HSE06+BSE run on C2F4 (space group No. 14) finished: lowest direct exciton binding energy = 4.019 eV, first bright exciton energy E_X = 4.167 eV
G0W0+BSE run on Ba2SrSeO6 (space group No. 225), on the lattice of Ba2CaSeO6 finished: lowest direct exciton binding energy = 1.105 eV, BSE refractive index at 589 nm = 1.953
HSE06+BSE run on SrPbF6 (space group No. 225) finished: lowest direct exciton binding energy = 3.364 eV, first bright exciton energy E_X = 3.474 eV, BSE refractive index at 589 nm = 1.504
G0W0+BSE run on KInCl4 (space group I-4) finished: lowest direct exciton binding energy = 1.552 eV, first bright exciton energy E_X = 5.390 eV, BSE refractive index at 589 nm = 1.630
HSE06+BSE run on ScGaAl2N4 (space group No. 156) finished: lowest direct exciton binding energy = 0.347 eV, first bright exciton energy E_X = 3.918 eV, BSE refractive index at 589 nm = 2.420
HSE06+BSE run on Ba2CN2I2 (space group No. 12) finished: lowest direct exciton binding energy = 1.095 eV, first bright exciton energy E_X = 4.057 eV, BSE refractive index at 589 nm = 2.110
G0W0+BSE run on NaH3N3C3O3Cl (space group No. 160), -0.75% biaxial strain in the (0001) plane finished: lowest direct exciton binding energy = 3.608 eV, first bright exciton energy E_X = 7.398 eV, BSE refractive index at 589 nm = 1.555
HSE06+BSE run on CsZn2BO3Cl2 (space group No. 155) finished: lowest direct exciton binding energy = 1.078 eV, first bright exciton energy E_X = 4.936 eV, BSE refractive index at 589 nm = 1.680